dangling bond on a silicon atom with two nitrogen and one oxygen nearest neighbors, in the vicinity of the Si2N2O/Si(001) interface, 3.4 Å into the amorphous Si2N2O from interface 2, total charge 0, reaction: Si• + H2 → Si-H + H by HISS (remark: one path at one site in one model; the released atom ends up bonded, not free; an end point may not be fully relaxed; not checked against measurements) → energy of the initial state relative to the neutral dangling bond alone and H2 in the gas 0.33 eV, energy of the transition state relative to the neutral dangling bond alone and H2 in the gas 1.12 eV, reaction energy from separated reactants to separated products 0.72 eV
gaseous SnH3(NiPr2), name: (diisopropylamido)trihydridotin by ωB97M-V//ωB97X-D3(BJ) (remark: the ion is at best metastable) → Sn 5p share of the extra electron's orbital in the relaxed anion 36 %, N 2p share of the extra electron's orbital in the relaxed anion 19 %, H 1s share of the extra electron's orbital in the relaxed anion 19 %, Sn 5s share of the extra electron's orbital in the relaxed anion 17 %, share of the extra electron's orbital in the relaxed anion that lies outside the free atoms' occupied shells 5 %, root-mean-square radius of the extra electron's orbital in the relaxed anion 2.3 Å
AlMe3 adsorbed on fluorinated monoclinic HfO2(001), with 7.6 bridging F per nm², coverage 0.95 per nm², intact by r²SCAN+rVV10 (remark: not checked against measurements; one of several forms of this termination; the surface is metastable, as it has a lower form) → adsorption energy (against half a free Al2Me6 molecule) -1.21 eV
low-cristobalite SiO2(101) (single-silanol coverage: 4.9 nm⁻²), band of the scissor of CH2 bonded to two C (mixed with the antisymmetric deformation of CH3 bonded to O; antisymmetric deformation of CH3 bonded to C; 2 modes per cell) at the reacting site after the step O-H* + Si(nPr)(OMe)3 → O-Si(nPr)(OMe)2* + MeOH, 1.6 nm² cell by PBEsol (remark: not checked against measurements; the product may have lower forms) → infrared intensity (per cell, field normal to the surface) 1.1 km/mol
amorphous InGaZnO4 of low density (5.53 g/cm³), O atom (bonded to 2 Ga and 1 Zn; 3.10 Å from the defect) at an O vacancy holding one H (charge +1; as H on metal; the missing O was bonded to 3 In and 1 Ga; nearest metals Ga at 1.9 Å, In at 2.5 Å, In at 2.5 Å, In at 2.6 Å and Ga at 3.3 Å) by LAK on r²SCAN geometries (remark: such values missed their lab check; a learned potential made the glass) → quadrupole coupling C_Q of ¹⁷O 5.29 MHz
Sc-substituted GaN in the zinc blende structure, with a Sc cation site fraction of 41.7%, stress-free, one quasi-random Ga28Sc20N48 cell by r2SCAN (remark: not checked against measurements) → energy relative to the wurtzite phase 30.5 meV per formula unit
gas-phase dissociation Si(vinyl)F2 → Si(vinyl)F + F by B2GP-PLYP-D3(BJ)//ωB97X-D3(BJ) (remark: not checked against measurements) → bond dissociation energy at 0 K 5.05 eV
copper (Fm-3m), under a constant hydrostatic tension of 2 GPa, in tension along [111], other stresses relaxed, stress and strain counted from the hydrostatic state by r2SCAN (remark: past the first instability in r2SCAN) → shortest Cu-Cu distance (among the unstrained crystal's neighbours, at the highest stress) 2.46 Å, longest Cu-Cu distance (among the unstrained crystal's neighbours, at the highest stress) 2.91 Å
Σ35 (513)[11-2] symmetric tilt grain boundary in CsCl-type IrAl by r2SCAN (remark: not checked against measurements) → grain boundary energy 1.61 J/m², excess volume per area 0.54 Å
gas-phase dissociation Se(OH)(OMe)⁻ → Se(OMe)⁻ + OH by ωB97M-V//ωB97X-D3(BJ) (remark: not checked against measurements) → dissociation energy at 0 K 1.73 eV
Br/Si(100), coverage 3.4 Br nm⁻², adsorbed on the clean p(2×2) buckled-dimer reconstruction, reaction HBr(g) → Br(surface) + 1/2 H2(g), 1.18 nm² cell by RPBE//r²SCAN+rVV10 (remark: r2SCAN+rVV10 missed its lab check on metals) → mean reaction energy (from zero up to this coverage) -1.51 eV
reaction Ru(acac)* + H* → Ru* + Hacac* on Ru(10-11), Hacac: acetylacetone (enol), acac: acetylacetonate by rev-vdW-DF2 (remark: this method puts whole depositions too far uphill; close to its periodic image, so may depend on the cell's size) → reaction energy (each species adsorbed separately) 0.58 eV